compound  case  functional  remark  result
polar tetragonal (P4mm) BaTiO3(001) slab between the (001) faces of two short-circuited aluminum electrodes  17 cation planes thick, ending in BaO, fcc Al strained to fit the film, started as one domain, polarity named as it started  PBEsol with a finer k-mesh on r2SCAN+rVV10 geometries  the same calculation in HSE06 missed its lab check; the film split into two opposed domains, so its polarization and field are only means; an electrode reconstructed; sensitive to spin; carriers spilled into the film in r2SCAN+rVV10, so barriers and fields reflect a pinned band edge, not the interface; rough, as the potential in the film isn't linear  n-type Schottky barrier with polarisation pointing away from the interface -0.37 eV; electron Schottky barrier height with polarization pointing toward the interface -0.41 eV; depth of the valence-band maximum below the electrode Fermi level (P away from the interface) 2.15 eV; Φp (P pointing toward the interface) 2.19 eV
bare wurtzite ZnO(10-10)  ordered monolayer of the phosphonic acid C6H2F5O3P (R-PO(OH)2 → RPO3H* + H*, R = pentafluorophenyl, H* on a surface anion)  optB88-vdW on rev-vdW-DF2 geometries  not checked against measurements; a small difference, which magnifies errors; at one density or more, protons moved, so the layer isn't quite the equation's product  reaction energy per additional molecule as coverage goes from 2.39 to 2.98 nm⁻² (negative if favourable) -3.9 eV; reaction energy per additional molecule as coverage goes from 2.98 to 3.98 nm⁻² (negative if favourable) -2.8 eV
In_4 on clean Si(100)-p(2×2) with buckled dimers  most stable configuration found, no reaction with the surface  rev-vdW-DF2  the same calculation in r2SCAN+rVV10 missed its lab check; the flat form isn't level  energy per atom to break the cluster up completely into isolated adatoms on the surface 0.18 eV; dissociation energy for loss of one atom as an isolated adatom 0.05 eV; binding energy per atom relative to free atoms (positive = bound) 2.76 eV; splitting energy into 2-atom + 2-atom adsorbed clusters 0.52 eV
dication [Co(C2H8N2)3]²⁺ in water  octahedral, quartet, ligand bound by 6 amine N; ligand, in any protonation state: ethylenediamine  B3LYP-D4/C-PCM with 12 explicit outer waters  -  mean length of the Co–N bonds to the ligand's amine donors 2.191 Å; H-bond count with outer waters (solute as donor) 5; number of H-bonds accepted from outer-shell waters 0.00